gas-phase reaction [Ga(NH2)]2 → 2 Ga(NH2); a collision-limit estimate on ωB97M-V//PBE0-D3(BJ) (remark: not checked against measurements); log10 of an upper bound on the high-pressure rate constant in s⁻¹ at 200 °C: 9.4; log10 of an upper bound on the high-pressure rate constant in s⁻¹ at 300 °C: 10.9; log10 of an upper bound on the high-pressure rate constant in s⁻¹ at 400 °C: 11.9